DFT results

heterobilayer of parallel GaSe-type AlS stacked on PtS2 in the AbC BccB configuration, stacking sequence read from the bottom up, capital letters denote anions, lattice-matched by strain / DFT-LDA (remark: not checked against measurements) / calculated band gap E_g: 1.46 eV
bilayer of GaSe-type GaInS2 (S-Ga-In-S from the bottom) on SnSe2 in AbC AccA stacking, stacking sequence read from the bottom up, capital letters denote anions, lattice-matched by strain / HSE06 on r2SCAN+rVV10 geometries (remark: not checked against measurements) / calculated band gap E_g: 1.41 eV
an antiparallel bilayer of GaSe-type InS on ZrSe2 in AbC BaaB stacking, sites lettered from the bottom, anions in capitals, strained to a common lattice / rev-vdW-DF2 with spin-orbit coupling (remark: not checked against measurements) / calculated band gap E_g: 0.41 eV
tetragonal (P42/nmc) ZrO2 with Ho on 6.25% of the cation sites and compensating vacancies on 1.56% of the O sites, stress-free, one quasi-random Zr30Ho2O63 cell / DFT (r2SCAN) (remark: not checked against measurements; 4f levels left out) / calculated band gap E_g (counting any defect levels): 4.54 eV
polar orthorhombic (Pca21) ZrO2 with Zn on 3.12% of the cation sites and compensating vacancies on 1.56% of the O sites, (111) film at -2% biaxial strain, one quasi-random Zr31ZnO63 cell, uniform polarization reversal with oxygen crossing the cation planes, through Pbcm / HSE06 on r2SCAN+rVV10 geometries / calculated band gap E_g (at the transition state): 4.85 eV
Pbcn-phase Hf0.5Zr0.5O2, epitaxially strained to the (011) plane of the polar phase at +3% biaxial strain, in its own lowest-energy orientation, single Hf16Zr16O64 SQS / HSE06 on r2SCAN+rVV10 geometries (remark: not checked against measurements) / calculated band gap E_g: 5.98 eV
Ho-doped m-ZrO2 (P21/c), 12.5 cat% Ho, with 3.12% compensating O vacancies, fully relaxed, single Zr28Ho4O62 SQS / DFT (r2SCAN) (remark: not checked against measurements; 4f levels left out) / calculated band gap E_g (counting any defect levels): 4.00 eV
layered hexagonal (held flat) AlN with Zn on 8.33% of the cation sites and Hf on 8.33% of the cation sites, clamped to the wurtzite phase's (0001) plane at +1% biaxial strain, one quasi-random Al40Zn4Hf4N48 cell / HSE06 on r2SCAN+rVV10 geometries (remark: this method missed its lab check) / calculated band gap E_g (counting any defect levels): 3.29 eV
Ca/Ti co-substituted AlN in the layered hexagonal phase, kept flat, with cation-site fractions of 16.7% and 16.7%, respectively, in-plane cell vectors of the wurtzite phase's (0001) plane scaled by -2% biaxial strain, one special quasi-random Al32Ca8Ti8N48 cell / HSE06 on r2SCAN+rVV10 geometries (remark: this method missed its lab check) / calculated band gap E_g (counting any defect levels): 1.72 eV
layered hexagonal (held flat) GaN with Ca on 8.33% of the cation sites and Hf on 8.33% of the cation sites, clamped to the wurtzite phase's (0001) plane at -2% biaxial strain, one quasi-random Ga40Ca4Hf4N48 cell / HSE06 on r2SCAN+rVV10 geometries (remark: this method missed its lab check) / calculated band gap E_g (counting any defect levels): 2.81 eV
PbTiO3 crystallized in a perovskite lattice, film orientation: (110), biaxial strain: -2%, SG: Pm / DD-PBE0 on r2SCAN+rVV10 geometries (remark: not checked against measurements) / calculated band gap E_g: 2.76 eV
non-polar orthorhombic (Pbcn) HfO2 with Ba on 6.25% of the cation sites and compensating vacancies on 3.12% of the O sites, clamped to the polar phase's (111) plane at +2% biaxial strain, in its own lowest orientation, one quasi-random Hf30Ba2O62 cell / HSE06 on r2SCAN+rVV10 geometries (remark: not checked against measurements) / calculated band gap E_g (counting any defect levels): 5.90 eV
co-substituted layered hexagonal Al0.75Sc0.25N (no buckling allowed) with Si at a cation fraction of 4.17% and C at an anion fraction of 4.17%, fully relaxed, single Al34Sc12Si2C2N46 SQS / DFT (PBEsol) (remark: the same calculation in HSE06 missed its lab check) / calculated band gap E_g (counting any defect levels): 1.69 eV